crystal, symmetry, system, method, remark, result
beta-Si3N4, P63/m, "Fe on Si's site, charge +1, spin 5/2, about Cs symmetry, nucleus: N with 2 Si at 1.70 to 1.72 Å and 1 Fe at 1.84 Å, 1.84 Å from the atom with the most spin, mean of 2 alike", r2SCAN on HSE06 geometries, a state with opposed spins is lower; not HSE06's ground state; in a test radical the isotropic part was over 25% off the all-electron value, ¹⁴N isotropic hyperfine coupling constant 4.11 MHz; axial part b of the ¹⁴N hyperfine interaction (A∥ = a_iso + 2b) 1.18 MHz
wurtzite GaN, P63mc, "interstitial Co, charge +1, spin 1, about C3v symmetry, nucleus: N with 4 Ga at 1.94 to 1.96 Å, 5.55 Å from the atom with the most spin, mean of 3 alike", PBEsol on HSE06 geometries, -, ¹⁴N isotropic hyperfine coupling constant 0.78 MHz; axial part b of the ¹⁴N hyperfine interaction (A∥ = a_iso + 2b) 0.13 MHz; quadrupolar coupling constant CQ for nitrogen-14 0.08 MHz; N↑ − N↓ in the atom's Voronoi cell 0.005 electrons